Calculated properties

* cubic gallium(III) phosphide, pair made of Zn on the Ga site and Zn on the Ga site, charge -1, spin 1/2, about C2v symmetry, nucleus: P with 4 Ga at 2.35 to 2.37 Å, 3.84 Å from the atom with the most spin, mean of 4 alike: r²SCAN on HSE06 geometries (remark: probably depends on the cell's size; the isotropic part lacks core polarization) isotropic ³¹P hyperfine coupling constant 9.05 MHz, b(³¹P) (A∥ = a + 2b) 7.44 MHz